With DFT (PBEsol), we obtain for Ag replacing Zn in gahnite (zinc aluminate) (1 out of 8) a net spin moment of the cell of 1 μB and a largest spin moment on one atom of 0.373 μB.

With DFT (PBEsol), we obtain for PdRhLaP2(100) (space group P4/nmm) (thickness t = 6.3 Å) a surface energy of 1.4 J/m².